{"formula": "the gas-phase dissociative electron attachment e⁻ + TiF4(SMe2) → TiF4⁻ + Me2S", "xc": "PBE0-D3(BJ)//ωB97X-D3(BJ)", "remark": "not checked against measurements", "minimum energy thermochemically required for the reaction at 0 K [eV]": -1.03}
{"formula": "O-deficient site (V_O) with added F close to the a-HfO₂/a-In₂O₃ interface", "case": "at a depth of 0.6 Å in amorphous In₂O₃ from interface 1", "xc": "r2SCAN meta-GGA", "remark": "one site in one model; a lower structure may be missing; not checked against measurements", "energy released on binding a free F atom, with the Fermi level at the valence-band maximum of amorphous In₂O₃ [eV]": 3.71, "E_b(F) at E_F = midgap of a-In₂O₃ (vs. free F atom, E_b > 0 means bound) [eV]": 4.27, "E_b(F) at E_F = E_C of a-In₂O₃ (vs. free F atom, E_b > 0 means bound) [eV]": 4.83}
{"formula": "surface scission of the Co–CH₃CH(CH₂)NC(CH₃)NCH(CH₃)CH₃ bond, Co(CH₃CH(CH₂)NC(CH₃)NCH(CH₃)CH₃)* → Co* + CH₃CH(CH₂)NC(CH₃)NCH(CH₃)CH₃*, on CoSi(100) with mixed Co/Si termination", "xc": "harmonic transition-state theory on RPBE//rev-vdW-DF2", "remark": "DFT didn't follow the whole path", "log₁₀ of the forward rate constant k_f (s⁻¹) at 200 °C": 0.9, "log₁₀ of the forward rate constant k_f (s⁻¹) at 300 °C": 2.9, "log₁₀ of the forward rate constant k_f (s⁻¹) at 400 °C": 4.3, "log10 of the site-normalized backward rate constant in s⁻¹ at unit coverages, 300 °C": 5.5}
{"formula": "aqueous-phase B–O bond-breaking reaction between HF and [BF₂(OH)-OH]⁻", "case": "microsolvated by 3 additional H2O, c(etchant) = 1 mol/L, dissociative path", "xc": "LC-ωPBE-D3(BJ)/SMD//B3LYP-D4", "remark": "this method missed its lab check; rough, as its top isn't a saddle", "Δ‡G at 25 °C (greatest increase from the reactants or any preceding local minimum) [kJ/mol]": 69.3, "decadic logarithm of the Eyring–Polanyi rate per bond in s⁻¹ at 25 °C with etchant at 1 mol dm⁻³": 0.6}
{"formula": "zinc blende AlN co-doped with 8.33% Mg and 8.33% Ti on the cation sites", "case": "zero stress, one Al₄₀Mg₄Ti₄N₄₈ special quasirandom structure (SQS)", "xc": "HSE06 on r2SCAN+rVV10 geometries", "remark": "this method missed its lab check", "calculated bandgap energy (counting any defect levels) [eV]": 3.01}
{"formula": "amorphous InGaZnO_x (In/Ga/Zn molar ratio 2/1/1)", "case": "O atom (bonded to 2 In and 1 Zn; to 3 In and 1 Zn without the defect; 2.98 Å from the defect) at interstitial H (charge +1; as a hydroxyl; nearest metals Ga at 2.5 Å, In at 2.6 Å, In at 2.6 Å, Zn at 2.8 Å and In at 2.9 Å)", "xc": "r2SCAN meta-GGA", "remark": "not checked against measurements; a learned potential made the glass; without the cell's charged background, about 0.2 eV higher per unit of positive charge; with the core hole its sign may differ", "O 1s binding energy shift without final-state effects, relative to the O average in the defect-free film [eV]": -0.74, "O 1s binding energy shift in the initial-state approximation, relative to the same atom without the defect [eV]": -0.68}
{"formula": "SnS-structured monolayer SnTe", "case": "+1% in-plane biaxial strain, relaxed starting from a polar phase", "xc": "DFT (PBEsol)", "remark": "not checked against measurements; it has no polar well", "E_v vs. top-surface vacuum level [eV]": -4.116, "CBM vs. vacuum (top surface) [eV]": -3.499}
{"formula": "Si dangling bond with mixed Ge/O/Si backbonding near the interface of a HfO₂/SiO₂ stack on Si₀.₅Ge₀.₅(001) pseudomorphic to Si", "case": "lower Si₀.₅Ge₀.₅ (001) face against SiO₂, interface 4, 0.4 Å into Si₀.₅Ge₀.₅", "xc": "HISS", "remark": "one site in one model; the same calculation in HSE06 failed its lab check on Si and SiC", "trap energy E_T − E_V for the 0/-1 transition, with respect to the Si₀.₅Ge₀.₅ valence band [eV]": 0.84}
{"formula": "diamond cubic Si", "case": "S substitutional paired with the N interstitial (S_Si–Nᵢ), charge +1, atom: N with 3 Si at 1.71 to 1.76 Å, part of the defect", "xc": "PBEsol ΔSCF on r2SCAN geometries", "remark": "such values missed their lab check; one k-point can split like atoms by about 0.3 eV", "N 1s BE shift referenced to the nitrogen-on-silicon defect with charge -1 [eV]": -0.14}
{"formula": "bare non-crystalline InGaZnO₄", "case": "C atom (in C6H16NSi; bonded to H, 2 C and N; one of 2 alike) of reacted SiH3(NiPr2) (split into C6H16NSi (on Ga and O) and H (on Zn)), at a coverage of 0.86/nm²", "xc": "PBEsol ΔSCF on r2SCAN+rVV10 geometries", "remark": "its lab check passed, but had no case like this; one small patch, and a learned potential made the glass; other products may be lower", "C 1s binding energy (referenced to the vacuum level of the adsorbate-free surface, calibrated to one measured line) [eV]": 292.02}
{"formula": "Al", "sg": "Fm3̄m", "case": "decohesion at a (111) layer of sulfur atoms substituting for aluminum, 3.63 S atoms/nm² (1 per 4 primitive surface cells), charge-neutral supercell, cleaved between atomic layers 2.30 Å apart, S on the relaxed cleavage surface", "xc": "r2SCAN meta-GGA", "electron work function (of the face with S) [eV]": 4.51}
{"formula": "the fcc Cu(111) / CsCl-type RuAl(110) junction", "case": "listed from the bottom up, matched at 12:5 surface cells, strained by up to 1.9%, each crystal's close-packed rows turned from the last one's by 5°", "xc": "PBEsol + Landauer transport", "remark": "the same calculation in r2SCAN missed its lab check on sharp joins of pure metals; an idealized interface; its magnetic state is unsure", "ASR (area-specific resistance) [fΩ m²]": 0.980, "average electron reflection coefficient, incident from the bottom Cu [%]": 50.2, "R̄ for electrons incident from the upper RuAl [%]": 58.6, "Landauer conductance per unit area [×10¹⁵ S/m²]": 0.5553}
{"formula": "V_O with 2 added F near the a-Al₂O₃/a-InGaZnO₄ interface", "case": "at a depth of 0.2 Å in amorphous InGaZnO₄ from interface 1", "xc": "r2SCAN meta-GGA", "remark": "one site in one model; not checked against measurements", "binding energy of 2 F relative to free atoms (positive = bound), in charge state +1 before and after [eV]": 8.20, "binding energy of 2 F relative to free atoms (positive = bound), in charge state 0 before and after [eV]": 9.32}
{"formula": "decomposition step of surface-bound cyclic CCHCHCHCHCH to cyclic CCCHCHCHCH plus adsorbed H on Rh(211)", "xc": "rev-vdW-DF2", "remark": "not checked against measurements", "reaction energy relative to isolated adsorbed species, without coadsorbate interactions [eV]": 0.13}
{"formula": "YPtIn", "sg": "P6̄2m", "case": "r2SCAN-relaxed structure", "xc": "r2SCAN + Boltzmann transport with a constant relaxation time", "remark": "this method missed its lab check on Hall coefficients for a constant mean free path; so anisotropic that a polycrystal's value can lie far from the mean", "weak-field ordinary Hall coefficient at 295 K with the magnetic field along the a axis [×10⁻¹⁰ m³/C]": 2.54, "low-field ordinary Hall coefficient R_H at 295 K for B ∥ c [×10⁻¹⁰ m³/C]": 14.8, "orientation-averaged normal Hall coefficient at 295 K (low field, negative for n-type conduction) [×10⁻¹⁰ m³/C]": 6.64}
{"formula": "pristine Mo(110)", "case": "reaction Si(nPr)(OMe)3 → SiC5H13O2* + CH2O* + H* (in which further bonds part too; Si(nPr)(OMe)3 = trimethoxy(propyl)silane), at a gas pressure of 10 Pa, in a 1.12 nm² simulation cell", "xc": "transition-state theory on optB88-vdW//r2SCAN+rVV10", "remark": "r2SCAN+rVV10 missed its lab check on sticking probabilities; with estimated vibrations", "log10 of the reaction probability per impingement at T = 250 °C": 0.0}
{"formula": "tetragonal (P42/nmc) Hf0.5Zr0.5O2 with Al on 6.25% of the cation sites, Ce on 3.12% of the cation sites and compensating vacancies on 1.56% of the O sites", "case": "stress-free, one quasi-random Zr15Hf14Al2CeO63 cell", "xc": "r2SCAN+rVV10", "remark": "the tetragonal cell is distorted, and is tetragonal only on average", "effective CN of Al": 4.0, "average first-shell bond length of Al [Å]": 1.795, "effective CN of Hf": 6.5, "average first-shell bond length of Hf [Å]": 2.127, "effective CN of Zr": 6.5, "average first-shell bond length of Zr [Å]": 2.143}
{"formula": "bare Cu(111)", "case": "reaction Ru(EtCp)2 → C14H17Ru* + H* (by C-H scission; Ru(EtCp)2 = bis(ethylcyclopentadienyl)ruthenium) at a full inhibitor layer of pyridine (bound by pyridine → C5H4N* + ½ H2; 4.7 per nm²), less one molecule per cell,, 1.48 nm² cell, gas at 10 Pa", "xc": "transition-state theory on rev-vdW-DF2//r2SCAN+rVV10", "remark": "not checked against measurements; an unconfirmed saddle; assumes that the H is carried off; with estimated vibrations", "log10 of the net rate per site in s⁻¹ at 150 °C, ignoring competing reactions": -16.0, "log10 of the net rate per site in s⁻¹ at 250 °C, ignoring competing reactions": -13.1, "log10 of the net rate per site in s⁻¹ at 350 °C, ignoring competing reactions": -11.0}
{"formula": "isolated Ag atom on defective free-standing ML 1T-HfS₂ (one V_S, upper S sublayer)", "case": "at the first-order saddle point of the penetration path", "xc": "r2SCAN+rVV10", "atom height above the monolayer mid-plane [Å]": -0.21, "q_Bader(Ag) [e]": -0.45, "r_min(Ag–S) [Å]": 2.53, "r_min(Ag–Hf) [Å]": 2.54, "deformation energy, E_def, of the 2D sheet [eV]": 1.26}
{"formula": "CCHC on Ru(101̄1)", "xc": "RPBE//rev-vdW-DF2", "remark": "the same calculation in rev-vdW-DF2 missed its lab check", "E_f (vs. CH₄(g), H₂(g)) [eV]": 3.91}
{"formula": "O-deficient site (V_O) with added F close to the a-HfO₂/a-InGaZn₄O₇ interface", "case": "at a depth of 0.9 Å in amorphous InGaZn₄O₇ from interface 2", "xc": "r2SCAN meta-GGA", "remark": "one site in one model; not checked against measurements", "fluorine binding energy with respect to interstitial F 6.1 Å into amorphous InGaZn₄O₇ (positive = bound), Fermi level in the middle of the amorphous InGaZn₄O₇ band gap [eV]": 3.08, "F binding energy relative to interstitial F 6.1 Å into a-InGaZn₄O₇, positive if bound, E_F at the CBM of a-InGaZn₄O₇ [eV]": 1.99}
{"formula": "adsorbed layer of P atoms on Si-terminated Mo₃Si(110)", "case": "slab cell with a surface area of 1.35 nm²", "xc": "rev-vdW-DF2", "remark": "not checked against measurements", "average formation energy per adsorbate at a coverage of 0.7 nm⁻², relative to gas-phase PH₃ and H₂ [eV]": -1.32, "average formation energy per adsorbate at a coverage of 3.0 nm⁻², relative to gas-phase PH₃ and H₂ [eV]": -1.33, "average formation energy per adsorbate at a coverage of 5.9 nm⁻², relative to gas-phase PH₃ and H₂ [eV]": -1.07, "average formation energy per adsorbate at a coverage of 8.9 nm⁻², relative to gas-phase PH₃ and H₂ [eV]": -0.99, "average formation energy per adsorbate at a coverage of 10.3 nm⁻², relative to gas-phase PH₃ and H₂ [eV]": -0.89, "average formation energy per adsorbate at a coverage of 11.8 nm⁻², relative to gas-phase PH₃ and H₂ [eV]": -0.78}
{"formula": "amorphous Si₃N₄ surface with 4.3 NH₂ nm⁻² and 4.3 NH nm⁻²", "case": "reaction N-H* + Ru(PhEt)(Et-chd) → N-Ru(Et-chd)(PhEt·H)* (Ru(PhEt)(Et-chd) = (1-ethyl-1,4-cyclohexadiene)(ethylbenzene)ruthenium), in-plane cell area 1.16 nm²", "xc": "HSE06-D3(BJ)//r2SCAN+rVV10", "remark": "r2SCAN+rVV10 missed its lab check on barriers; a lower path may exist; crowded by its periodic images; its edge-sharing tetrahedra may be unusually reactive; one patch of a glass that a learned potential made; the reference surface relaxed to a lower form; the slab has a lower form", "transition-state energy referenced to the reactants at infinite separation [eV]": 0.97}
{"formula": "TiN", "sg": "Fm-3m", "case": "W on Ti's site, rich limits set by the pure elements or spontaneous vacancies, ignoring other compounds", "xc": "r2SCAN meta-GGA", "remark": "not checked against measurements", "heat of solution of bulk tungsten at the Ti-rich limit [eV]": 2.90, "heat of solution of bulk tungsten at the N-rich limit [eV]": 0.68}